First-principles data

sX-LDA gives VP2S6 (space group R3, #146) a computed band gap of 0.00 eV.

r²SCAN gives neutral B at an interstitial site in scandium germanide (ScGe3) (space group Cmcm, #63) (32-atom cell, Sc-rich) a formation energy of 1.41 eV.

LDA predicts that a (100)-oriented surface of intermetallic MgZn2Al2 (space group I4/mmm, #139) (9.7 Å film) has a work function of 4.24 eV.

MACE-MPA-0 (machine-learned potential) predicts that a Ga-for-Sn substitution (site 2 of 2) in ordered Sn0.375Si0.625 (space group P-4m2, #115) (1 in 12) has a substitution energy of -0.05 eV.

r²SCAN gives Rh substituting for Ti in Ti3Sn (space group Pm-3m) (1 in 24) a mean distance from the doped site to its 12 nearest neighbours of 2.913 Å and a change in volume per atom of -0.953 %.

HSE06 predicts that a (100)-oriented surface of manganese silver sulfide (MnAg3S4) (space group I-42m, #121) (8.4 Å film) has a computed band gap of 0.00 eV.

r²SCAN gives the (110) surface of K2IrCl2Br4 (space group C2/m) (11.5 Å film) a work function of 6.08 eV.

r²SCAN+rVV10 gives a (10-10)-oriented surface of vanadium zinc nitride (V2ZnN) (space group P6_3/mmc, #194) (12.4 Å film) a work function of 4.19 eV.